Calculations on Mn5Ni6P6 (space group I4/mmm) with r2SCAN+rVV10 yield a crystal density of 6.46 g/cm^3, a decomposition energy (negative if stable) of 53 meV/atom, a cohesive energy of 4.59 eV atom⁻¹ and an electronic DOS g(EF) of 0.35 per eV per atom.
Calculations on Ta7V2O9 (space group P4/mmm) with DFT-PBE yield a crystal density of 11.45 g/cm^3, a decomposition energy (negative if stable) of 41 meV/atom, a cohesive energy of 7.29 eV atom⁻¹ and an electronic DOS g(EF) of 0.45 per eV per atom.
Calculations on Cs3AcI6 (space group R-3) with DFT-PBE yield a crystal density of 3.53 g/cm^3, a decomposition energy (negative if stable) of 5 meV/atom and a cohesive energy of 2.97 eV atom⁻¹.
With r2SCAN+rVV10, we obtain for TlAgCdSe2 (space group P3m1) a crystal density of 7.29 g/cm^3 and a cohesive energy of 2.89 eV atom⁻¹.
Calculations on CaYAlO4 (space group P4/nmm) with DFT (r2SCAN) yield a crystal density of 4.63 g/cm^3, a decomposition energy (negative if stable) of 11 meV/atom and a cohesive energy of 6.53 eV atom⁻¹.
Calculations on ThMnC2 (space group Amm2) with DFT (r2SCAN) yield a crystal density of 9.22 g/cm^3, a cohesive energy of 6.40 eV atom⁻¹ and an electronic DOS g(EF) of 0.119 per eV per atom.
With r2SCAN+U, we obtain for Cs2RbCeI6 (space group I4/m) a crystal density of 3.83 g/cm^3 and a decomposition energy (negative if stable) of 25 meV/atom.
Calculations on LaNiAl2 (space group Cmmm) with DFT (r2SCAN) yield a crystal density of 5.12 g/cm^3, a decomposition energy (negative if stable) of 73 meV/atom, a cohesive energy of 4.48 eV atom⁻¹ and an electronic DOS g(EF) of 0.71 per eV per atom.
With DFT (r2SCAN), we obtain for Ag2Ni5O12 (space group P-1) a crystal density of 5.61 g/cm^3, a decomposition energy (negative if stable) of 61 meV/atom, a cohesive energy of 4.03 eV atom⁻¹ and an electronic DOS g(EF) of 0.19 per eV per atom.
Calculations on Ra2MnO4 (space group Imm2) with r2SCAN+rVV10 yield a crystal density of 8.71 g/cm^3, a decomposition energy (negative if stable) of 39 meV/atom and a cohesive energy of 5.19 eV atom⁻¹.
Calculations on LuSF (space group P-3m1) with DFT-PBE yield a crystal density of 6.67 g/cm^3 and a cohesive energy of 5.68 eV atom⁻¹. When LuSF (hexagonal β, P63/mmc) is measured, the density is 6.73 g/cm³ (X-ray density).
Calculations on Li2Pd2Sn (space group R-3m) with DFT (r2SCAN) yield a crystal density of 7.35 g/cm^3, a cohesive energy of 3.48 eV atom⁻¹ and an electronic DOS g(EF) of 0.308 per eV per atom.
Calculations on KCdInSb2 (space group I-4m2) with r2SCAN+rVV10 yield a crystal density of 5.27 g/cm^3, a decomposition energy (negative if stable) of 57 meV/atom, a cohesive energy of 2.43 eV atom⁻¹ and an electronic DOS g(EF) of 0.14 per eV per atom.
With DFT (r2SCAN), we obtain for BeInAlTe4 (space group I-4) a crystal density of 5.08 g/cm^3 and a cohesive energy of 3.19 eV atom⁻¹.
Calculations on angelellite (Fe4O3(AsO4)2) (space group P-1) with DFT (r2SCAN) yield a crystal density of 4.82 g/cm^3, a decomposition energy (negative if stable) of 4 meV/atom and a cohesive energy of 4.80 eV atom⁻¹. In experiments on Fe4O3(AsO4)2 (P-1), the density is 4.95 g/cm³ (angelellite, measured specific gravity, natural mineral with some Sb).
Calculations on LiCrTcO4 (space group Pc) with r2SCAN+U yield a crystal density of 5.09 g/cm^3.